Calculated properties

cubic Ta6SnAu (Pm-3) / HSEsol / atomic volume: 17.7 Å³ per atom
monoclinic CuAg3Zn2Si2Te8 (C2) / HSE06 / calculated electronic band gap: 0.94 eV
orthorhombic YGa2AlN4 (Pmm2), neutral point defect V(Ga), 32-atom cell, from the pure elements / HSE06 / formation enthalpy: 6.73 eV
trigonal Ba3Fe2SnO9 (P-3m1) / r²SCAN / E_f: -2.26 eV/atom
cubic Nb3Rh (Pm-3n), point defect Cu(Rh), 1 in 8 / r²SCAN / cell length a: 5.143 Å / average nearest-neighbor distance at the 12-coordinate dopant site: 2.865 Å / ΔV_atom/V_atom: -0.333 %
(1 0 0) orthorhombic Ga3N2P surface (Imm2), 8.5 Å film / PBEsol / calculated electronic band gap: 1.39 eV
MgZnS2 (Pnma), (001) surface, 13.7 Å film / HSE06 / electron affinity (EA): 3.06 eV
hexagonal MgCuAs (P63mc) / PET-OMat-S (machine-learned potential) / C44: 32.31 GPa / Poisson's ratio from the Hill-averaged bulk and shear moduli: 0.382 / longitudinal wave velocity of the polycrystalline aggregate: 4.591 km/s / aggregate shear-wave velocity V_S: 2.008 km/s / θ_D from elastic constants: 263.7 K
Hf3Ir2RhAl3 (P-62m) / MACE-MPA-0 (machine-learned potential) / lowest zone-center optical phonon frequency (negative if imaginary): 88.01 cm^-1
(10-11) rhombohedral Ir2Cu3 surface (R-3m), 4.6 Å film / r²SCAN / mean nearest-neighbour (NN) spacing: 2.452 Å / slab thickness between the outermost nuclei: 4.106 Å / minimum interatomic distance: 2.427 Å
(1 0 0) orthorhombic Ti2VO6 surface (Pnnm), 9.3 Å film / HSE12s (remark: doubtful: the run may have ended in a false, metastable or unconverged electronic or spin state) / calculated electronic band gap: 2.51 eV
(0 1 0) orthorhombic LaCoC2 surface (Amm2), 11.3 Å film / BEEF-vdW (remark: doubtful: it includes the strain energy of another functional's geometry) / γ_surf: 1.67 J/m^2